First-principles data

We ran PBE+D3(BJ) on Sn3S5Se (space group P3m1) (-3% axial strain in the [0001] direction) and found that its ⟨ε⊥⟩ is 0.346 %.
When Si2GeSn (space group P3m1) (+1.6% uniaxial strain along [11-20]) is calculated with GGA-PBEsol, the ⟨ε⊥⟩ is -0.359 %.
When BaIrAgIn2 (space group I4mm) (-1% uniaxial strain along [110]) is calculated with r2SCAN meta-GGA, the ⟨ε⊥⟩ is 0.369 %.
We ran GGA-PBE on InAlNSb (space group R3m) (-0.75% uniaxial strain along [1-100]) and found that its ⟨ε⊥⟩ is 0.314 %.
When CdHgAsBr (space group R3m) (-3.6% axial strain in the [0001] direction) is calculated with GGA-PBEsol, the ⟨ε⊥⟩ is 0.747 %.
When HfZr2S3Se3 (space group P3m1) (-1.5% axial strain in the [11-20] direction) is calculated with r2SCAN+D3(BJ), the ⟨ε⊥⟩ is 0.279 %.
When Bi2FeAlO6 (space group R3) (+2% axial strain in the [0001] direction) is calculated with GGA-PBE, the ⟨ε⊥⟩ is -0.203 %.
We ran GGA-PBEsol on Y2InGaO6 (space group P-6m2) (-2% axial strain in the [1-100] direction) and found that its ⟨ε⊥⟩ is 0.716 %.
When ordered Mg0.5Zn0.5O (space group P3m1) (-3% axial strain in the [11-20] direction) is calculated with GGA-PBEsol, the ⟨ε⊥⟩ is 1.074 %.
We ran GGA-PBE on YInN2 (space group P4/mmm) (-1% axial strain in the [110] direction) and found that its ⟨ε⊥⟩ is 0.265 %.
When Mg2Ni3Ga (space group R-3m) (+3% axial strain in the [1-100] direction) is calculated with GGA-PBEsol, the ⟨ε⊥⟩ is -0.675 %.
When AlVC2 (space group P3m1) (-2% axial strain in the [0001] direction) is calculated with GGA-PBEsol, the ⟨ε⊥⟩ is 0.431 %.
When MgCd3Zn2S6 (space group P3m1) (-1.5% axial strain in the [1-100] direction) is calculated with GGA-PBE, the ⟨ε⊥⟩ is 0.474 %.
We ran r2SCAN meta-GGA on Ti3V2N5 (space group R-3m) (+2% axial strain in the [0001] direction) and found that its ⟨ε⊥⟩ is -0.512 %.
We ran PBE+D3(BJ) on ReWS2Se2 (space group P-6m2) (-2% axial strain in the [1-100] direction) and found that its ⟨ε⊥⟩ is 0.414 %.
We ran GGA-PBEsol on IrCoAl2 (space group P4/mmm) (+1% uniaxial strain along [110]) and found that its ⟨ε⊥⟩ is -0.231 %.
When InGaO3 (space group R-3) (+0.5% axial strain in the [1-100] direction) is calculated with GGA-PBEsol, the ⟨ε⊥⟩ is -0.179 %.
We ran GGA-PBEsol on Mn3Co3GaGe (space group P4mm) (+2% axial strain in the [001] direction) and found that its ⟨ε⊥⟩ is -0.853 %.
We ran GGA-PBE on wurtzite HgS (space group P63mc) (-3.6% axial strain in the [11-20] direction) and found that its ⟨ε⊥⟩ is 1.247 %.
When TaMoSe4 (space group P-6m2) (+2.4% uniaxial strain along [1-100]) is calculated with PBE+D3(BJ), the ⟨ε⊥⟩ is -0.441 %.
We ran GGA-PBEsol on Fe2PtNi5 (space group P4/mmm) (+1% uniaxial strain along [001]) and found that its ⟨ε⊥⟩ is -0.354 %.
We ran GGA-PBE on ordered Sn0.25Si0.25Ge0.5 (space group P3m1) (+3.6% axial strain in the [1-100] direction) and found that its ⟨ε⊥⟩ is -0.753 %.
When Zr2Mo2C3Si (space group P63mc) (-0.75% axial strain in the [1-100] direction) is calculated with r2SCAN meta-GGA, the ⟨ε⊥⟩ is 0.216 %.
When HfSeTe (space group P3m1) (+1% axial strain in the [11-20] direction) is calculated with PBE+D3(BJ), the ⟨ε⊥⟩ is -0.176 %.
We ran GGA-PBE on TaV2MoO6 (space group R3) (+0.5% uniaxial strain along [0001]) and found that its ⟨ε⊥⟩ is -0.226 %.
When Hf2ZrTiO8 (space group I-42m) (-2% axial strain in the [110] direction) is calculated with r2SCAN meta-GGA, the ⟨ε⊥⟩ is 1.031 %.
When TiZr2Al (space group R-3m) (+0.8% axial strain in the [11-20] direction) is calculated with GGA-PBE, the ⟨ε⊥⟩ is -0.300 %.
We ran GGA-PBE on TaCo6Ge6 (space group P6/mmm) (-2% axial strain in the [1-100] direction) and found that its ⟨ε⊥⟩ is 0.476 %.
We ran GGA-PBEsol on Ge2Si (space group P3m1) (-1.5% axial strain in the [11-20] direction) and found that its ⟨ε⊥⟩ is 0.309 %.
When WMo2C3 (space group P-6m2) (-1% axial strain in the [1-100] direction) is calculated with r2SCAN meta-GGA, the ⟨ε⊥⟩ is 0.216 %.
When Ga2AlN3 (space group P3m1) (-1.2% axial strain in the [11-20] direction) is calculated with DFT-LDA, the ⟨ε⊥⟩ is 0.296 %.
When Na6SbBi (space group P-6m2) (-0.5% axial strain in the [1-100] direction) is calculated with GGA-PBE, the ⟨ε⊥⟩ is 0.113 %.